DFT results

crystal & symmetry & theory & result \\
\hline
Mn-Fe-Ru compound Mn$_2$FeRu & F$\bar{4}$3m & r²SCAN & interband ε2 (0.5 eV) 87; interband ε2 (0.75 eV) 62; interband ε2 (1 eV) 64; interband ε2 (1.25 eV) 42; interband ε2 (1.5 eV) 36; interband ε2 (2 eV) 27 \\
Rh-Al compound Rh$_8$Al & I4/mmm & r²SCAN & interband ε2 (3 eV) 15; interband ε2 (5 eV) 5.2 \\
Ti-Ta-Ir compound Ti$_4$TaIr$_5$ & P4/mmm & r²SCAN & interband ε2 (0.5 eV) 63; interband ε2 (0.75 eV) 24; interband ε2 (1 eV) 14; interband ε2 (1.25 eV) 13; interband ε2 (1.5 eV) 16; interband ε2 (2 eV) 27 \\
Pd-Pt-In compound PdPtIn & C2/m & r²SCAN & interband ε2 (0.5 eV) 34; interband ε2 (0.75 eV) 29; interband ε2 (1 eV) 25; interband ε2 (1.25 eV) 24; interband ε2 (1.5 eV) 23; interband ε2 (2 eV) 20 \\
rutile NbO2 & P42/mnm & r²SCAN & interband ε2 (0.5 eV) 7.1; interband ε2 (0.75 eV) 1.4; interband ε2 (1 eV) 1.3; interband ε2 (1.25 eV) 1.9; interband ε2 (1.5 eV) 1.9; interband ε2 (2 eV) 1.2 \\
scandium monoselenide (ScSe) & Cmcm & r2SCAN+rVV10 & interband ε2 (0.5 eV) 6.1; interband ε2 (0.75 eV) 6.5; interband ε2 (1 eV) 21; interband ε2 (1.25 eV) 20; interband ε2 (1.5 eV) 11; interband ε2 (2 eV) 4.0 \\
lithium nickel cobalt fluoride LiNiCo$_2$F$_8$ & Cmmm & r2SCAN+U & interband ε2 (0.5 eV) 0.00; interband ε2 (0.75 eV) 0.00; interband ε2 (1 eV) 0.00; interband ε2 (1.25 eV) 0.01; interband ε2 (1.5 eV) 0.09; interband ε2 (2 eV) 0.32 \\
Y-Ru-Ga compound YRuGa$_3$ & Pm$\bar{3}$m & r²SCAN & interband ε2 (3 eV) 15; interband ε2 (5 eV) 10 \\
palladium platinum silver boride PdPt$_2$AgB & P4/mmm & r²SCAN & interband ε2 (3 eV) 8.3; interband ε2 (5 eV) 4.8 \\
Ca2TaIr3 & P63/mmc & r²SCAN & interband ε2 (0.5 eV) 42; interband ε2 (0.75 eV) 30; interband ε2 (1 eV) 26; interband ε2 (1.25 eV) 35; interband ε2 (1.5 eV) 25; interband ε2 (2 eV) 24 \\
Pd-Ti-In compound Pd$_2$TiIn & P4/mmm & r²SCAN & interband ε2 (3 eV) 12; interband ε2 (5 eV) 12 \\
Zr2Ir3Al & P63/mmc & r²SCAN & interband ε2 (0.5 eV) 76; interband ε2 (0.75 eV) 44; interband ε2 (1 eV) 32; interband ε2 (1.25 eV) 42; interband ε2 (1.5 eV) 36; interband ε2 (2 eV) 21 \\
Hf6AuGa & Pm-3 & r²SCAN & interband ε2 (3 eV) 11; interband ε2 (5 eV) 7.8 \\
Mo-Pd-Au compound MoPd$_2$Au & P4/mmm & r²SCAN & interband ε2 (0.5 eV) 80; interband ε2 (0.75 eV) 48; interband ε2 (1 eV) 39; interband ε2 (1.25 eV) 32; interband ε2 (1.5 eV) 29; interband ε2 (2 eV) 21 \\
W-Ru-Ir compound W$_2$Ru$_5$Ir & Amm2 & r²SCAN & interband ε2 (0.5 eV) 129; interband ε2 (0.75 eV) 53; interband ε2 (1 eV) 38; interband ε2 (1.25 eV) 37; interband ε2 (1.5 eV) 39; interband ε2 (2 eV) 40 \\
CsHgTe2 & Cccm & r2SCAN+rVV10 & interband ε2 (0.5 eV) 8.0; interband ε2 (0.75 eV) 6.2; interband ε2 (1 eV) 5.2; interband ε2 (1.25 eV) 2.2; interband ε2 (1.5 eV) 2.6; interband ε2 (2 eV) 3.6 \\
Sc-Os-Zn compound Sc$_6$OsZn$_5$ & Cmmm & r²SCAN & interband ε2 (0.5 eV) 48; interband ε2 (0.75 eV) 19; interband ε2 (1 eV) 10; interband ε2 (1.25 eV) 8.6; interband ε2 (1.5 eV) 11; interband ε2 (2 eV) 17 \\
Ca-Pd-Ga compound CaPdGa$_6$ & P4/mmm & r²SCAN & interband ε2 (0.5 eV) 58; interband ε2 (0.75 eV) 39; interband ε2 (1 eV) 30; interband ε2 (1.25 eV) 22; interband ε2 (1.5 eV) 22; interband ε2 (2 eV) 24 \\
Ta-Ni-Al compound Ta$_4$NiAl & P4/mcc & r²SCAN & interband ε2 (3 eV) 17; interband ε2 (5 eV) 11 \\
BaPdSi2 & Cmcm & r²SCAN & interband ε2 (0.5 eV) 41; interband ε2 (0.75 eV) 30; interband ε2 (1 eV) 20; interband ε2 (1.25 eV) 14; interband ε2 (1.5 eV) 12; interband ε2 (2 eV) 9.5 \\
potassium nickel arsenide KNiAs & C2/m & r2SCAN+rVV10 & interband ε2 (3 eV) 4.7; interband ε2 (5 eV) 4.2 \\
K-Mg-In compound K$_3$Mg$_{20}$In$_{14}$ & Pm$\bar{3}$m & r²SCAN & interband ε2 (0.5 eV) 76; interband ε2 (0.75 eV) 43; interband ε2 (1 eV) 37; interband ε2 (1.25 eV) 33; interband ε2 (1.5 eV) 35; interband ε2 (2 eV) 42 \\
La-In-Sn compound La$_2$In$_8$Sn & P4/mmm & r²SCAN & interband ε2 (3 eV) 10; interband ε2 (5 eV) 5.2 \\
LaAgIn3 & I4mm & r²SCAN & interband ε2 (0.5 eV) 64; interband ε2 (0.75 eV) 51; interband ε2 (1 eV) 30; interband ε2 (1.25 eV) 32; interband ε2 (1.5 eV) 35; interband ε2 (2 eV) 24 \\